According to r²SCAN, Al3 Fe1 Sn2 Zr3 (P-62m) has a resistivity × MFP, worst axis of 95.3 ×10⁻¹⁶ Ω m².
At the r²SCAN level, Ga2 La1 Pt1 Ru1 (P4/nmm) shows a resistivity × MFP, worst axis of 21.1 ×10⁻¹⁶ Ω m².
At the r²SCAN level, F8 Fr4 Rb3 (C2/m) shows a resistivity × MFP, worst axis of 473 ×10⁻¹⁶ Ω m² and a transport spin polarization Pt of -89 %.
According to r²SCAN, Co1 Mo2 Ni1 (Pmmm) has a resistivity × MFP, worst axis of 11.3 ×10⁻¹⁶ Ω m².
At the r²SCAN level, Sc4ZrNi5 (P4/mmm) shows a resistivity × MFP, worst axis of 10.0 ×10⁻¹⁶ Ω m².
At the r²SCAN level, Mn5 Ru3 (Pmmm) shows a resistivity × MFP, worst axis of 17.1 ×10⁻¹⁶ Ω m² and a transport spin polarization Pt of 28 %.
According to r²SCAN+rVV10, Pd3 Ta4 Te16 (C2/m) has a resistivity × MFP, worst axis of 142 ×10⁻¹⁶ Ω m².
At the r²SCAN level, Mg1 Rh1 V1 (P4/nmm) shows a resistivity × MFP, worst axis of 122 ×10⁻¹⁶ Ω m².
According to r²SCAN, Al1 Sn1 Zr6 (P4/mmm) has a resistivity × MFP, worst axis of 19.4 ×10⁻¹⁶ Ω m².
At the r²SCAN level, Ag1 O8 P2 Pd2 (Fddd) shows a resistivity × MFP, worst axis of 259 ×10⁻¹⁶ Ω m² and a transport spin polarization Pt of -100 %.
According to r²SCAN, Cr4 Hf1 Zr1 (F222) has a resistivity × MFP, worst axis of 50.9 ×10⁻¹⁶ Ω m².
At the r²SCAN level, Ge1 Ru2 Y3 (P4/mmm) shows a resistivity × MFP, worst axis of 25.7 ×10⁻¹⁶ Ω m².
According to r²SCAN, HfCoZn11 (C2/m) has a resistivity × MFP, worst axis of 20.8 ×10⁻¹⁶ Ω m² and a transport spin polarization Pt of 42 %.
According to r²SCAN, Ag3Zn7Al2 (P2/m) has a resistivity × MFP, worst axis of 17.4 ×10⁻¹⁶ Ω m².
At the r²SCAN level, Cu2 Ge4 Pd2 Sr3 (Immm) shows a resistivity × MFP, worst axis of 57.4 ×10⁻¹⁶ Ω m².
At the r²SCAN level, Au2 C2 La5 (Pbam) shows a resistivity × MFP, worst axis of 42.1 ×10⁻¹⁶ Ω m² and a transport spin polarization Pt of 1 %.
At the r²SCAN level, Fe3GeN (P-4m2) shows a resistivity × MFP, worst axis of 51.3 ×10⁻¹⁶ Ω m².
At the r²SCAN level, As2 Cu1 Gd1 (P4/nmm) shows a resistivity × MFP, worst axis of 753 ×10⁻¹⁶ Ω m².
According to r²SCAN, Ag1 Ga2 Zn5 (I4/mmm) has a resistivity × MFP, worst axis of 10.6 ×10⁻¹⁶ Ω m².
At the r²SCAN level, SrCu2Si2 (I4/mmm) shows a resistivity × MFP, worst axis of 13.9 ×10⁻¹⁶ Ω m².
At the r²SCAN+rVV10 level, Na2BaVSe4 (I-42m) shows a resistivity × MFP, worst axis of 220 ×10⁻¹⁶ Ω m² and a transport spin polarization Pt of 100 %.
At the r²SCAN level, LaPdPtGa (P-3m1) shows a resistivity × MFP, worst axis of 21.5 ×10⁻¹⁶ Ω m².
According to r²SCAN, B1 Ni2 (Pnma) has a resistivity × MFP, worst axis of 12.9 ×10⁻¹⁶ Ω m².
According to r²SCAN, Au3 In4 Sn1 Sr2 (P-4m2) has a resistivity × MFP, worst axis of 26.1 ×10⁻¹⁶ Ω m².
At the r²SCAN level, Ga2 Hf1 Zn2 (Cmcm) shows a resistivity × MFP, worst axis of 31.5 ×10⁻¹⁶ Ω m².
According to r²SCAN, Au4 Cu1 (C2/m) has a resistivity × MFP, worst axis of 10.0 ×10⁻¹⁶ Ω m².
According to r²SCAN+U, La1 Mn4 O12 Sr3 (Pmm2) has a resistivity × MFP, worst axis of 606 ×10⁻¹⁶ Ω m².
At the r²SCAN level, S6 Sc4 Y1 (Cmcm) shows a resistivity × MFP, worst axis of 175 ×10⁻¹⁶ Ω m².
At the r²SCAN level, Mo2 Pt2 Rh5 (C2/m) shows a resistivity × MFP, worst axis of 15.6 ×10⁻¹⁶ Ω m².
At the r²SCAN level, Fe1 Ga8 Tb2 (P4/mmm) shows a resistivity × MFP, worst axis of 23.4 ×10⁻¹⁶ Ω m².
At the r²SCAN level, In1 Sc6 Zn5 (Immm) shows a resistivity × MFP, worst axis of 17.3 ×10⁻¹⁶ Ω m².
At the r²SCAN level, Ba1 Cd2 Ge2 Li2 (R-3m) shows a resistivity × MFP, worst axis of 56.0 ×10⁻¹⁶ Ω m².